TASK gives a complex of one oxygen vacancy and added NH near the boundary between an amorphous SiO2 film and the underlying amorphous InGaZnO4 (atomistic model 2) (0.5 Å into the amorphous InGaZnO4 from interface 1) (remark: one site in one model; the glass itself may hold the carrier; the same calculation in HSE06 missed its lab check) a thermodynamic charge-state transition energy (+1/0) measured from the valence band top of amorphous InGaZnO4 of 0.11 eV. TASK predicts that an O vacancy with added N near the interface of amorphous Al2O3 on amorphous InGaZnO4 (1.4 Å into the amorphous Al2O3 from interface 2) (remark: one site in one model; the glass itself may hold the carrier; includes a wider rearrangement of the stack; the same calculation in HSE06 missed its lab check) has a thermodynamic charge-state transition energy (+3/0) measured from the valence band top of amorphous InGaZnO4 of 0.24 eV. HISS predicts that near-interface Si_Hf in an a-HfO2/a-InGaZnO4 stack (2.5 Å into the amorphous HfO2 from interface 2, at a site bonded to 6 O) (remark: one site in one model; a metastable level in HSE06; the glass itself may hold the carrier; includes a wider rearrangement of the stack; the same calculation in HSE06 missed its lab check) has a thermodynamic charge-state transition energy (+2/+1) measured from the valence band top of amorphous InGaZnO4 of 2.58 eV.